transition-state theory on optB88-vdW//r2SCAN+rVV10 gives bis(ethylcyclopentadienyl)ruthenium adsorbed on a full inhibitor layer of diethyl sulfide (bound by Et2S → C2H5S* + C2H5*; 2.5 per nm²) on bare Ru(0001) (1.57 nm² cell, gas at 10 Pa) (remark: not checked against measurements; with estimated vibrations) a log10 of the equilibrium fractional coverage by the intact molecule, ignoring reactions (250 °C) of -5.4.
r2SCAN + defect scattering theory gives off-center H_Al in tetragonal NbAl3 in I4/mmm (the 4d Al site, D022 structure) (remark: not checked against measurements; only the initial slope, as a whole at.% may add far less; may not be converged with the cell's size) a residual resistivity in the dilute limit (averaged over directions) of 93.0 μΩ cm per at.%, a residual resistivity in the dilute limit (along a) of 52.2 μΩ cm per at.% and a residual resistivity in the dilute limit (along c) of 174 μΩ cm per at.%.
ωB97M-V//PBE0-D3(BJ) gives the gas-phase reaction Si3H8 → SiH2(SiH3) + SiH3 a bond dissociation enthalpy at 298 K of 316.8 kJ/mol, a Gibbs energy of reaction at 298 K and 1 bar of 267 kJ/mol, a Gibbs energy of reaction at 500 K and 1 bar of 232 kJ/mol and a Gibbs energy of reaction at 700 K and 1 bar of 198 kJ/mol.
r2SCAN+rVV10 predicts that HfCl4 adsorbed on pristine TiN(100) (1.16 nm² cell) has a shortest distance from the molecule's Hf to the surface's N of 2.02 Å, a shortest distance from the molecule's Cl to the surface's Ti of 2.61 Å, an elongation of the molecule's most stretched Hf-Cl bond on adsorption of 7 % and a net Bader charge of the adsorbed molecule of -0.60 e.
RPBE//rev-vdW-DF2 predicts that HCO_ads → CO_ads + H_ads on silicon-terminated TaSi2(10-12) (remark: not checked against measurements) has a reaction energy (each species adsorbed separately) of -0.46 eV.
HSE06 on r2SCAN+rVV10 geometries gives an Si_Al–C_N complex at the 180° domain wall lying in the (10-10) plane of wurtzite AlN (the zigzag inversion boundary IDB*, charge 0, defect at (0.333, 0.667, 0) and (0.333, 0.667, -0.5) of the non-polar parent's cell, one defect per 93 Å² of wall) (remark: not checked against measurements) a binding energy to the wall (positive if they attract) of 0.125 eV and a size of its energy difference between the two domains of 0.742 eV.
LAK on r2SCAN geometries predicts that a Zn atom (bonded to 4 O at 1.95 to 2.08 Å) in amorphous In-Ga-Zn oxide (In:Ga:Zn = 1:1:2) (defect-free, quenched sample 5) (remark: such values missed their lab check; a learned potential made the glass) has a quadrupole coupling C_Q of ⁶⁷Zn of -20.6 MHz.
DFT (PBEsol) predicts that Al-site Ru at the [1-10] symmetric tilt Σ3 (112) grain boundary in CsCl-type RuAl (one antisite atom per 0.87 nm²) (remark: not checked against measurements) has a segregation energy from a substitutional site in bulk RuAl (negative if bound) (most stable site) of -1.27 eV.